Simulation summary

DD-PBE0 on HSE06 geometries run on theta-alumina, point defect N_O, charge 0, spin 1/2, on the O site with 3 Al at a mean 1.79 Å, about Cs symmetry, nucleus: O with 4 Al at 1.79 to 2.00 Å, 2.86 Å from the atom with the most spin, mean of 2 alike finished: isotropic ¹⁷O hyperfine constant A_iso = -0.97 MHz, A_dip(¹⁷O) (A∥ = A_iso + 2A_dip) = -1.23 MHz, ¹⁷O CQ = -0.93 MHz, ∫(ρ↑ − ρ↓) dV over the atom's Voronoi cell = 0.005 electrons
r2SCAN+rVV10 on rescaled rev-vdW-DF2 geometries run on Al/Sc-terminated Al₃Sc(111) with one Sc atom 4.9 Å below the surface replaced by B, B does not stay on-site when relaxed (remark: the same calculation in rev-vdW-DF2 missed its lab check on pure metals) finished: reaction energy of B-for-Sc substitution by BH₃ gas, with 3/2 H₂(g) and solid Sc as by-products = 3.12 eV
r2SCAN+rVV10 run on Si₂N₂O glass, reaction Si-O + H2 → Si-H + H-O of one molecule with one Si-O bond, with the unreacted molecule next to a single site chosen for low TS energy (bond length 1.64 Å, attacked Si bound to 1 O and 3 N, leaving O bound to 2 Si at 115° to the bond) (remark: a learned potential made the glass) finished: Bader charge on the attacked Si atom = 3.13 e, net atomic charge of the leaving O from Bader analysis = -1.64 e, partial charge (Bader) on the attacking H of the molecule = 0.00 e, Bader charge on the transferred H atom = -0.01 e
PBE0-D3(BJ) run on gas-phase reaction Ti(NMe2)4 + NH3 → Ti(NH2)(NMe2)3 + HNMe2 finished: absolute value of the TS imaginary frequency = 1207 cm⁻¹, dTS(N-H), breaking bond = 1.289 Å, dTS(Ti-N), breaking bond = 2.179 Å, forming N-H bond length in the transition state = 1.279 Å, forming Ti-N bond length in the transition state = 2.231 Å
ωB97M-V//ωB97X-D3(BJ) run on gas-phase dissociative electron attachment e⁻ + SnH2(NMe3) → SnH(NMe3) + H⁻ (remark: not checked against measurements) finished: 0 K thermochemical limit for the reaction = 2.03 eV
rev-vdW-DF2 run on adsorbed CH₃N(C)CHCHN(CH₂)CH₂ on the Ni-terminated (100) surface of δ-Ni₂Si (axis convention b < a < c) finished: sum of net atomic Bader charges over the adsorbate = -0.76 e, adsorption-induced work function change at a coverage of one adsorbate per 1.05 nm² = -1.18 eV, largest harmonic frequency of the adsorbed species = 3062 cm⁻¹
r2SCAN+rVV10 run on Pt(111) slab, initially bare, with O surface coverage of 7.5 atoms per square nanometre, removal of one surface atom as Pt(g), 0.80 nm² surface cell (remark: not checked against measurements; a rebuilt layer, which a real surface needn't reach; an upper bound; r2SCAN+rVV10's magnetism here may be an artefact) finished: ΔE_rem (minimum over sites found, any ligands supplied by the surface) = 6.65 eV
RPBE ΔSCF on r2SCAN+rVV10 geometries run on clean (110) surface of molybdenum, C atom (in C4H9S; bonded to 3 H and C) of reacted BuSH (split into C4H9S (on Mo) and H (on Mo)), adsorption density 0.89 nm⁻² (remark: not checked against measurements; other products may be lower; the hole is probably overscreened in this small cell) finished: core-level C 1s binding-energy shift (relative to C bonded to 3 H and C in gaseous BuSH, after adding the adsorbate-free surface's work function) = -1.33 eV
PBE0-D3(BJ) run on gas-phase reaction CrO2Cl2 + HF → CrO2FCl + HCl finished: absolute value of the TS imaginary frequency = 556 cm⁻¹, dTS(F-H), breaking bond = 1.256 Å, dTS(Cr-Cl), breaking bond = 2.543 Å, forming Cl-H bond length in the transition state = 1.444 Å, forming Cr-F bond length in the transition state = 1.903 Å
r2SCAN run on low-density non-crystalline InGaZnO₄ (mass density 5.53 g/cm³), In atom (bonded to 5 O; to 6 O without the defect; 2.23 Å from the defect) at an O vacancy (charge +2; the missing O was bonded to 3 In and 1 Zn; nearest metals In at 2.2 Å, In at 2.4 Å, In at 2.8 Å, In at 3.3 Å and Zn at 3.5 Å) (remark: not checked against measurements; a learned potential made the glass; includes a lasting rearrangement of the glass; without the cell's charged background, about 0.2 eV higher per unit of positive charge; with the core hole its sign may differ) finished: initial-state indium 1s core-electron binding energy minus its mean value in the film without defects = 0.38 eV, In 1s binding energy shift without final-state effects, relative to the same atom in the absence of the defect = 0.25 eV
PBEsol on rescaled r2SCAN geometries run on nickel monoaluminide in #221, freestanding 1.21-nm-thick (110)-oriented thin film, 6 atomic layers thick, top surface covered by an ordered hydrogen overlayer at 8.6 atoms nm⁻², T = 300 K, current ∥ [001] (remark: not checked against measurements) finished: ballistic-limit G/W (chemical potential shift Δμ = -0.2 eV) = 13.1 G₀/nm, ballistic-limit G/W (chemical potential shift Δμ = -0.1 eV) = 12.1 G₀/nm, ballistic-limit G/W (chemical potential shift Δμ = +0.1 eV) = 12.1 G₀/nm, ballistic-limit G/W (chemical potential shift Δμ = +0.2 eV) = 11.5 G₀/nm
r2SCAN run on Σ37 (743)[-111] symmetric tilt grain boundary in CsCl-type RhAl (remark: not checked against measurements; may depend on the cell's size) finished: GBE = 1.273 J m-2, Vxs/A = 0.29 Å